Calculated properties

Task: estimate the r2SCAN meta-GGA result for Pb₄SeTe₂S (#65).
Answer: G_VRH 27.43 GPa, E_Hill 68.78 GPa, Hill-averaged Poisson ratio 0.254, longitudinal wave velocity of the polycrystalline aggregate 3.260 km/s, polycrystalline transverse sound velocity 1.872 km/s and θD from elastic constants 195.6 K

Q: What does SevenNet-l3i5 (machine-learned potential) give for ordered Hf₀.₅Ti₀.₅S₂ (#4)?
A: The G_VRH is 37.73 GPa, the E_Hill is 94.91 GPa, the Hill-averaged Poisson ratio is 0.258, the longitudinal wave velocity of the polycrystalline aggregate is 4.684 km/s, the polycrystalline transverse sound velocity is 2.676 km/s and the θD from elastic constants is 334.0 K.

Task: estimate the HSE06 hybrid DFT result for Pt₃NiTi₄Ge₄ (#215).
Answer: G_VRH 76.66 GPa, E_Hill 200.0 GPa, enthalpy of mixing ΔH_mix from the F4̄3m end members TiPtGe and TiNiGe 16.02 meV atom⁻¹, Hill-averaged Poisson ratio 0.304, longitudinal wave velocity of the polycrystalline aggregate 5.411 km/s and polycrystalline transverse sound velocity 2.869 km/s

Task: estimate the DFT (PBEsol) result for Ag2ZnIn2S5 (Cm).
Answer: G_VRH 19.00 GPa, E_Hill 51.95 GPa, Hill-averaged Poisson ratio 0.367, longitudinal wave velocity of the polycrystalline aggregate 4.307 km/s, polycrystalline transverse sound velocity 1.973 km/s and θD from elastic constants 233.3 K

Q: What does SevenNet-l3i5 (machine-learned potential) give for AlNi₂Si₃ (#20)?
A: The G_VRH is 40.14 GPa, the E_Hill is 110.1 GPa, the frequency of the highest optical mode at Γ in the computed cell is 357.6 cm-1, the Hill-averaged Poisson ratio is 0.372, the longitudinal wave velocity of the polycrystalline aggregate is 6.419 km/s and the polycrystalline transverse sound velocity is 2.901 km/s.

Q: What does rigid-ion Morse (force field) give for Mg₃SrBa₂O₆ (#5)?
A: The G_VRH is 25.17 GPa, the E_Hill is 67.41 GPa, the frequency of the highest optical mode at Γ in the computed cell is 676.4 cm-1, the enthalpy of mixing ΔH_mix from the P3121 end members BaMgO₂ and SrMgO₂ is -0.714 meV atom⁻¹, the Hill-averaged Poisson ratio is 0.339 and the longitudinal wave velocity of the polycrystalline aggregate is 4.851 km/s.

Task: estimate the MACE-MPA-0 (machine-learned potential) result for Pd₂Co₆Fe (#12).
Answer: G_VRH 85.84 GPa, E_Hill 221.2 GPa, Hill-averaged Poisson ratio 0.289, longitudinal wave velocity of the polycrystalline aggregate 5.561 km/s, polycrystalline transverse sound velocity 3.031 km/s and θD from elastic constants 436.2 K

Task: estimate the PET-OMat-S (machine-learned potential) result for AlHf₆As₂ (#189).
Answer: G_VRH 62.23 GPa, E_Hill 160.7 GPa, C11 214.1 GPa, C12 96.78 GPa, C13 92.67 GPa and C33 169.2 GPa

Q: What does SevenNet-l3i5+D3(BJ) (machine-learned potential) give for Ga₈Cd₂P₈SeS (#6)?
A: The G_VRH is 31.06 GPa, the E_Hill is 81.61 GPa, the frequency of the highest optical mode at Γ in the computed cell is 343.4 cm-1, the enthalpy of mixing ΔH_mix from the R3m end members CdGa₄P₄S and CdGa₄P₄Se is 0.055 meV atom⁻¹, the Hill-averaged Poisson ratio is 0.314 and the longitudinal wave velocity of the polycrystalline aggregate is 5.070 km/s.

Task: estimate the PET-OMat-S (machine-learned potential) result for Sc6P2As3Sb (C2/m).
Answer: G_VRH 48.20 GPa, E_Hill 121.0 GPa, Hill-averaged Poisson ratio 0.255, longitudinal wave velocity of the polycrystalline aggregate 5.702 km/s, polycrystalline transverse sound velocity 3.272 km/s and θD from elastic constants 393.2 K

Task: estimate the PET-OMat-S (machine-learned potential) result for Al₂FeCrMg₂O₈ (#44) (remark: not the ground state).
Answer: G_VRH 70.39 GPa, E_Hill 186.1 GPa, frequency of the highest optical mode at Γ in the computed cell 737.1 cm-1, enthalpy of mixing ΔH_mix from the Imma end members MgFeAlO₄ and MgCrAlO₄ -0.198 meV atom⁻¹, Hill-averaged Poisson ratio 0.322 and longitudinal wave velocity of the polycrystalline aggregate 8.295 km/s

Task: estimate the MACE-MPA-0 (machine-learned potential) result for Rb2TeSeS4 (P1).
Answer: G_VRH 3.75 GPa, E_Hill 9.73 GPa, frequency of the highest optical mode at Γ in the computed cell 448.9 cm-1, Hill-averaged Poisson ratio 0.296, longitudinal wave velocity of the polycrystalline aggregate 2.048 km/s and polycrystalline transverse sound velocity 1.103 km/s

Task: estimate the PET-OMat-S (machine-learned potential) result for Ni₅CoFe₆Mn₃ (#8).
Answer: G_VRH 92.77 GPa, E_Hill 211.8 GPa, frequency of the highest optical mode at Γ in the computed cell 287.8 cm-1, enthalpy of mixing ΔH_mix from the R3̄m end members MnFe₂Co₂ and MnFe₂Ni₂ -0.145 meV atom⁻¹, Hill-averaged Poisson ratio 0.141 and longitudinal wave velocity of the polycrystalline aggregate 5.049 km/s

Task: estimate the MACE-MPA-0 (machine-learned potential) result for Nb₄Ta₃CN₆ (#107).
Answer: G_VRH 96.87 GPa, E_Hill 262.8 GPa, C11 471.5 GPa, C12 340.1 GPa, C13 221.5 GPa and C33 342.1 GPa

Task: estimate the PET-OMAD-S (machine-learned potential) result for Pd2Au2Ag3 (C2/m).
Answer: G_VRH 43.83 GPa, E_Hill 119.7 GPa, Hill-averaged Poisson ratio 0.365, longitudinal wave velocity of the polycrystalline aggregate 3.867 km/s, polycrystalline transverse sound velocity 1.784 km/s and θD from elastic constants 237.3 K

Q: What does SevenNet-l3i5 (machine-learned potential) give for CaCs₂ClI₃ (#71)?
A: The G_VRH is 3.29 GPa, the E_Hill is 8.95 GPa, the Hill-averaged Poisson ratio is 0.360, the longitudinal wave velocity of the polycrystalline aggregate is 2.053 km/s, the polycrystalline transverse sound velocity is 0.960 km/s and the θD from elastic constants is 88.54 K.